Simulation summary

TaGe (F-43m, cubic) | revTPSS | density of states N(E) averaged over approximately EF ± 0.2 eV: 0.777 states/eV per atom | ⟨vF⟩: 4.025 10⁵ m/s
TiTaVSi6 (P2), +2% biaxial strain in the (100) plane, other dimensions held | PBEsol | density of states N(E) averaged over approximately EF ± 0.2 eV: 0.318 states/eV per atom | energy relative to the unstrained structure: 15.25 meV/atom | mean biaxial stress (tension positive): 8.744 GPa
Fe5Co4Mn (P4/mmm, tetragonal) | PBEsol | density of states N(E) averaged over approximately EF ± 0.2 eV: 0.959 states/eV per atom | spin polarisation in the vicinity of the Fermi level: -23.66 % | maximum spin magnetic moment on a single atom: 2.681 Bohr magnetons
Si2C3 (R3m) | PBEsol | density of states N(E) averaged over approximately EF ± 0.2 eV: 0.100 states/eV per atom
Cu4MgPb (P-6m2, hexagonal), P = 10 GPa | r2SCAN | density of states N(E) averaged over approximately EF ± 0.2 eV: 0.164 states/eV per atom
MoCrSi2 (P21, monoclinic) | LDA | density of states N(E) averaged over approximately EF ± 0.2 eV: 0.892 states/eV per atom
ordered NdAl0.5Ga0.5O3 (R-3, rhombohedral), (0001)-plane biaxial strain: +3% | PW91 | density of states N(E) averaged over approximately EF ± 0.2 eV: 3.161 states/eV per atom | spin polarisation in the vicinity of the Fermi level: 100 % | maximum spin magnetic moment on a single atom: 3.006 Bohr magnetons
Ge2InGaTe5 (P3m1, trigonal) | PBE | density of states N(E) averaged over approximately EF ± 0.2 eV: 0.331 states/eV per atom
LuPdIn (P-62m, hexagonal) | optB88-vdW | density of states N(E) averaged over approximately EF ± 0.2 eV: 0.640 states/eV per atom
rock-salt ZrN (Fm-3m) | SCAN | density of states N(E) averaged over approximately EF ± 0.2 eV: 0.324 states/eV per atom | ⟨vF⟩: 10.41 10⁵ m/s
HfZr2TiN4 (Imm2), +1.5% biaxial strain in the (001) plane | vdW-DF2 | density of states N(E) averaged over approximately EF ± 0.2 eV: 0.328 states/eV per atom
ruthenium (Fm-3m, cubic) | r2SCAN | density of states N(E) averaged over approximately EF ± 0.2 eV: 1.038 states/eV per atom | ⟨vF⟩: 7.068 10⁵ m/s | Hill shear modulus: 190.4 GPa | VRH Young's modulus: 479.9 GPa | elastic stiffness c11: 499.9 GPa | elastic stiffness c12: 250.6 GPa; vs observed: Ru (P63/mmc): Young's modulus = 414 GPa (annealed); Ru (hexagonal, P63/mmc): shear modulus = 170 GPa (293 K)
TaMoS4, sheet, +1% uniaxial strain in its plane, at right angles to a shortest lattice vector | PBEsol | density of states N(E) averaged over approximately EF ± 0.2 eV: 0.441 states/eV per atom | energy relative to the unstrained structure: 0.919 meV/atom | uniaxial membrane stress (negative in compression): 1.138 N/m
Ru2Cu3 (R-3m), -1.5% biaxial strain in the (0001) plane, other dimensions held | PBE | density of states N(E) averaged over approximately EF ± 0.2 eV: 0.754 states/eV per atom
PtCuAl2 (P21, monoclinic), +2.4% [100]/[010] shear strain | PBEsol | density of states N(E) averaged over approximately EF ± 0.2 eV: 0.256 states/eV per atom | energy relative to the unstrained structure: 0.697 meV/atom | shear stress component: 0.770 GPa
FeNiO2 (P4/mmm), -0.75% biaxial strain in the (001) plane | r2SCAN+rVV10 | density of states N(E) averaged over approximately EF ± 0.2 eV: 0.632 states/eV per atom | ⟨vF⟩: 1.470 10⁵ m/s | spin polarisation in the vicinity of the Fermi level: -99.98 % | maximum spin magnetic moment on a single atom: 3.785 Bohr magnetons
InBP2 (P-3m1, trigonal), using the ScBP2 cell parameters | r2SCAN+rVV10 | density of states N(E) averaged over approximately EF ± 0.2 eV: 0.332 states/eV per atom
CuZnO2 (P-4m2), +2% biaxial strain in the (001) plane | PBE | density of states N(E) averaged over approximately EF ± 0.2 eV: 0.663 states/eV per atom
CaCoNiAs2 (I-4m2, tetragonal) | LDA | density of states N(E) averaged over approximately EF ± 0.2 eV: 0.880 states/eV per atom | spin polarisation in the vicinity of the Fermi level: -21.54 % | maximum spin magnetic moment on a single atom: 0.368 Bohr magnetons
Fe3Mn (Pm-3m) | PBE (remark: doubtful) | density of states N(E) averaged over approximately EF ± 0.2 eV: 1.646 states/eV per atom | ⟨vF⟩: 2.854 10⁵ m/s
Sc2Pd3Al3 (P-4m2, tetragonal), under biaxial strain of +2.25% in the (001) plane, other dimensions fixed | PBE | density of states N(E) averaged over approximately EF ± 0.2 eV: 0.772 states/eV per atom
LiCuF2 (P4/mmm) | PBE (remark: doubtful) | density of states N(E) averaged over approximately EF ± 0.2 eV: 0.165 states/eV per atom
Ti3Co3GeSi2 (P-62m), -0.8% biaxial strain in the (0001) plane | optB86b-vdW | density of states N(E) averaged over approximately EF ± 0.2 eV: 0.746 states/eV per atom
CoPdSi2 (P21, monoclinic) | r2SCAN+rVV10 | density of states N(E) averaged over approximately EF ± 0.2 eV: 0.415 states/eV per atom